Simulation summary

Calculations on a Cu₂Al(001) slab in I4₁/amd, #141 (11.1-Å-thick slab) with HISS (remark: doubtful: it includes the strain energy of another functional's geometry) yield a surface energy of 1.5 J/m².